Within LAK ΔSCF on r2SCAN geometries, an O atom (neighbours Ga at 1.84 Å (which has 4 O), In at 2.08 Å (5 O), In at 2.18 Å (5 O)) in reduced-density amorphous InGaZnO4 (ρ = 5.24 g cm⁻³) (defect-free, melt-quenched sample 6) (remark: not checked against measurements; a learned potential made the glass) is found to have an O 1s chemical shift in binding energy, referenced to the average of all O sites in the defect-free film of 0.43 eV.

gaseous ZrCl3(NHtBu) (name: (tert-butylamido)trichlorozirconium) was studied in ωB97M-V without VV10//ωB97X-D3(BJ), where its dipole moment equals 3.76 D.

the Pt + OH dissociation channel of the isolated Pt(OH) molecule was studied in B2GP-PLYP-D3(BJ)//ωB97X-D3(BJ) (remark: not checked against measurements; a ground state's spin is unsure), where its bond dissociation energy at 0 K equals 2.99 eV.

the protonolysis reaction MoO2Br2(g) + HCOOH(g) → MoO2(HCOO)Br(g) + HBr(g) was studied in transition-state theory with Eckart tunneling on PBE0-D3(BJ)//ωB97X-D3(BJ) (remark: the same calculation in ωB97M-V missed its lab check on rates), where its common logarithm of the high-pressure limiting rate coefficient in cm³ molecule⁻¹ s⁻¹ at 100 °C equals -20.3, its common logarithm of the high-pressure limiting rate coefficient in cm³ molecule⁻¹ s⁻¹ at 200 °C equals -19.1, its common logarithm of the high-pressure limiting rate coefficient in cm³ molecule⁻¹ s⁻¹ at 300 °C equals -18.3 and its common logarithm of the high-pressure limiting rate coefficient in cm³ molecule⁻¹ s⁻¹ at 400 °C equals -17.7.

Cd-substituted InAs (F-43m, In-site dopant fraction 6.25%, dopant concentration 1.1×10²¹ cm⁻³) (periodic impurity array (q = 0), undoped r2SCAN+rVV10 latt. params., w/o SOC) was studied in LAK on r2SCAN geometries (remark: not checked against measurements), where its hole–dopant coupling strength (RMS matrix element × cell volume, Δk = 0.73 Å⁻¹, 0.26 eV from the VBM) equals 72 eV Å³.

Within r2SCAN + T-matrix and Boltzmann transport, La on Si's site in 3C-SiC (space group F-43m) (charge -1, no free-carrier scattering, 1e20 defects/cm³) (remark: this method missed its lab check on dopants that give free carriers; may not be converged in the phonon mesh) is found to have a lattice thermal conductivity at room temperature with defect scattering from the mass difference only of 197 W m⁻¹ K⁻¹.

Within transition-state theory on optB88-vdW//r2SCAN+rVV10, MoO2Cl2 adsorbed on a full inhibitor layer of aniline (bound by aniline → C6H6N* + ½ H2; 2.0 per nm²), less one molecule per cell, on clean W(110) (1.48 nm² supercell) (remark: not checked against measurements; with estimated vibrations) is found to have an Arrhenius parameter Ea of molecular desorption at 400 °C of 4.40 eV, a log10 of the molecular desorption rate constant in s⁻¹ at 250 °C of -24.4, a log10 of the molecular desorption rate constant in s⁻¹ at 400 °C of -14.9 and a log10 of the molecular desorption rate constant in s⁻¹ at 550 °C of -9.0.

Within DFT-PBEsol, the band of the Al-O stretch of OH bonded to Al (mixed with the bend of OH bonded to Al; motion of the slab's own bonds; the 2nd highest in wavenumber of 3 such; one mode per cell) on amorphous Al2O3 surface model (OH coverage = 7.2 nm⁻²) (cell area 1.1 nm²) (remark: not checked against measurements; one small patch, and a learned potential made the glass) is found to have an IR intensity per cell with the field normal to the surface of 0.6 km/mol.

The band of the Si-H stretch of SiH bonded to three Si (2 modes per cell) at the reacting site after the step O-H* + MoO2Cl2 → O-MoO2Cl* + HCl on Si(100)-(2×1), with one OH and one H on each dimer, and every OH on the same side of the row (1.2 nm² cell) was studied in rev-vdW-DF2 (remark: not checked against measurements; the product may have lower forms), where its IR intensity per cell with the field normal to the surface equals 19 km/mol.

A Zn atom (bonded to 4 O; 3.05 Å from the defect) at interstitial H (charge -1; as H on metal; nearest metals Zn at 1.5 Å, In at 2.2 Å, Zn at 2.5 Å, In at 2.6 Å and Zn at 2.8 Å) in amorphous In-Zn oxide (In:Zn = 1:2) was studied in DFT-r2SCAN (remark: not checked against measurements; a learned potential made the glass; usually not the lowest form at this charge; includes a lasting rearrangement of the glass; without the cell's charged background, about 0.2 eV higher per unit of positive charge; with the core hole its sign may differ), where its initial-state Zn 1s core-level binding energy shift relative to the Zn average in the defect-free film equals 0.23 eV and its Zn 1s binding energy shift in the initial-state approximation, relative to the same atom without the defect equals -0.17 eV.

W on Ga's site in wurtzite GaN (space group P63mc) (charge +3, no free-carrier scattering, 1e20 defects/cm³) was studied in r2SCAN + T-matrix and Boltzmann transport (remark: this method missed its lab check on dopants that give free carriers; the defect's scattering is probably a little low), where its avg. phonon-defect relaxation rate 1/τ_def (f = 1 THz) equals 0.19 ns⁻¹, its avg. phonon-defect relaxation rate 1/τ_def (f = 1.5 THz) equals 1.1 ns⁻¹, its avg. phonon-defect relaxation rate 1/τ_def (f = 2 THz) equals 4.0 ns⁻¹, its avg. phonon-defect relaxation rate 1/τ_def (f = 3 THz) equals 38 ns⁻¹, its avg. phonon-defect relaxation rate 1/τ_def (f = 4 THz) equals 100 ns⁻¹ and its avg. phonon-defect relaxation rate 1/τ_def (f = 6 THz) equals 100 ns⁻¹.

Within DFT-r2SCAN, GaN (space group P6_3mc) doped with 6.1×10²⁰ cm⁻³ of Si replacing 1.39% of the Ga atoms (without spin-orbit coupling, periodic arrangement of neutral dopant atoms, undoped bulk r2SCAN cell dimensions) (remark: not checked against measurements) is found to have a doping-induced valence band edge shift (aligned at the host cores) of -0.036 eV, a Bloch spectral weight of the VB edge of 98 %, a Si share of the VB edge of 0.1 %, an EC(doped) − EC(undoped) with the host cores aligned of -0.036 eV, a spectral weight retained by the conduction band edge of 100 % and a fraction of the conduction band edge state on silicon of 0.4 %.